Al2PAs (space group P3m1), -1.2% biaxial strain in the (0001) plane by GFN1-xTB (tight binding) => lowest optical phonon at the zone centre (negative if imaginary) 64.94 cm⁻¹
tetradymite (Bi2Te2S) (space group R-3m), +2.25% shear strain between [1-100] and [0001] by LDA => lowest optical phonon at the zone centre (negative if imaginary) 39.95 cm⁻¹
Pt2HfS5Se (space group P3m1) by r²SCAN+D3(BJ) => lowest optical phonon at the zone centre (negative if imaginary) 23.38 cm⁻¹
MgGa2Se4 (magnesium gallium selenide) (space group P-42m) by PBEsol+D3(BJ)-ATM => lowest optical phonon at the zone centre (negative if imaginary) 71.82 cm⁻¹, mean electronic relative permittivity 7.155, long-wavelength refractive index (mean over directions) 2.675
RbTlSe (space group R3m) by PBEsol => lowest optical phonon at the zone centre (negative if imaginary) 65.25 cm⁻¹, mean electronic relative permittivity 6.085, long-wavelength refractive index (mean over directions) 2.467
HgCd2SeTe2 (space group Cm), shear strain of +2.25% between the [001] and [010] directions by r²SCAN => lowest optical phonon at the zone centre (negative if imaginary) 25.37 cm⁻¹
AgCs2Cl (space group R3m) by MACE-MPA-0 (machine-learned potential) => lowest optical phonon at the zone centre (negative if imaginary) 36.39 cm⁻¹
HgCd3Te4 (space group R3m), ε_[1-100] = +2.25%, uniaxial by HSE06 => lowest optical phonon at the zone centre (negative if imaginary) 21.63 cm⁻¹
Au2LiSi (space group Fm-3m) by WC => lowest optical phonon at the zone centre (negative if imaginary) 86.86 cm⁻¹
BiAu4In4Sb3 (space group P-43m), constrained to the In4Ni4BiSb3 lattice by MACE-MPA-0 (machine-learned potential) => lowest optical phonon at the zone centre (negative if imaginary) 24.08 cm⁻¹
Ti3NbCN3 (space group P4mm) by HSE06 => lowest optical phonon at the zone centre (negative if imaginary) 168.2 cm⁻¹
AlGa3PAs3 (space group R3m) by PBEsol => lowest optical phonon at the zone centre (negative if imaginary) 49.62 cm⁻¹
TeAsBr (space group P3m1), on the lattice of TeAsCl by r²SCAN+D3(BJ) => lowest optical phonon at the zone centre (negative if imaginary) 82.25 cm⁻¹
HgNa3F6 (space group R3), at 16 GPa by PET-MAD-S 1.6 (machine-learned potential) => lowest optical phonon at the zone centre (negative if imaginary) 97.25 cm⁻¹
Ga2Pd3Ba (space group P6/mmm) by PBEsol => lowest optical phonon at the zone centre (negative if imaginary) 34.79 cm⁻¹, resistivity from phonons at 300 K (in the basal plane) 38.23 μΩ cm, resistivity from phonons at 300 K (along c) 8.077 μΩ cm, electron-phonon coupling constant λ 0.279, electrons' mean free path at 300 K 13.52 nm
Ta2Nb2CN (space group P3m1), +1% biaxial strain in the (0001) plane by PBEsol => lowest optical phonon at the zone centre (negative if imaginary) 72.40 cm⁻¹
Zn2CuMg3 (space group P4/mmm) by PET-MAD-S 1.6 (machine-learned potential) (remark: doubtful: it relaxed to a cell whose proportions differ from the given one's by over 8%) => lowest optical phonon at the zone centre (negative if imaginary) 94.84 cm⁻¹
Pb2TeBr2 (space group R-3m), on the lattice of Pb2SeBr2 by LDA => lowest optical phonon at the zone centre (negative if imaginary) 52.24 cm⁻¹
Mg4ZnS5 (space group I4/m) by r²SCAN => lowest optical phonon at the zone centre (negative if imaginary) 38.94 cm⁻¹, mean electronic relative permittivity 5.502, long-wavelength refractive index (mean over directions) 2.346, birefringence (extraordinary less ordinary index) 0.020
BaMgSiSn2 (space group I-4m2), constrained to the BaMgGaSn2 lattice by r²SCAN => lowest optical phonon at the zone centre (negative if imaginary) 47.35 cm⁻¹
RbCl2F (space group P4/mmm), +1% uniaxial strain along [100], other dimensions held by LDA => lowest optical phonon at the zone centre (negative if imaginary) 47.89 cm⁻¹
Ga2AgCuBr8 (space group C2), at 4.5 GPa by r²SCAN => lowest optical phonon at the zone centre (negative if imaginary) 30.84 cm⁻¹, mean electronic relative permittivity 4.127, long-wavelength refractive index (mean over directions) 2.031
PdNiLaAs2 (space group I-4m2), (110) plane strained biaxially by +1.5% by r²SCAN => lowest optical phonon at the zone centre (negative if imaginary) -43.92 cm⁻¹
Cu2BaGeS3Se (space group P1) by PBEsol => lowest optical phonon at the zone centre (negative if imaginary) 36.58 cm⁻¹